monoclinic AgRh<sub>5</sub>Co<sub>6</sub>Al<sub>4</sub> in Cm by hybrid DFT (HSE06) (remark: doubtful: it includes the strain energy of another functional's geometry) => mixing enthalpy with respect to Pm Rh<sub>3</sub>Co<sub>3</sub>Al<sub>2</sub> and Pm Ag<sub>3</sub>Co<sub>3</sub>Al<sub>2</sub> 28.20 meV/atom